Simulation summary

Crystal & Case & Theory & Remark & ⁶⁷Zn quadrupole coupling C_Q (eQV_zz/h) [MHz] & Quadrupolar asymmetry \\
\hline
amorphous InGaZnO$_4$ with a low mass density of 4.75 g cm⁻³ & Zn atom (bonded to 4 O at 1.89 to 2.04 Å), no defects, quench #5 & r2SCAN & such values missed their lab check; a learned potential made the glass & 20.7 & 0.78 \\